First-principles data

PBE gives LaYScAlO6 (R3, #146) a calculated band gap of 4.50 eV.

PBE0 predicts that tetragonal Ruddlesden-Popper Sr3Hf2O7 (I4/mmm, #139) (under biaxial strain of +1.6% in the (001) plane) has a calculated band gap of 5.86 eV.

GW (G0W0 from PBEsol) predicts that rutile HfO2 (P4_2/mnm, #136) has a calculated band gap of 5.57 eV. As measured, HfO2 (phase not stated) has a band gap of 5.8 eV.

TPSS predicts that Co2NiIn (I4/mmm, #139) has a calculated band gap of 0.00 eV.

PBEsol predicts that YTaO4 (Cmmm, #65) has a calculated band gap of 2.68 eV. When YTaO4 (phase not stated) is measured, the optical gap is 5.2 eV (luminescence excitation spectrum).

HSE06 predicts that TaNbO5 (Cmcm, #63) has a calculated band gap of 2.63 eV.

HSE06@PBE predicts that PbCdF4 (P4/mmm) (+3% uniaxial strain along [110]) has a calculated band gap of 4.30 eV.

HSE06@PBE gives Al4As3PO16 (I-4, #82) (uniaxial strain ε = +3% along [001]) a calculated band gap of 6.24 eV.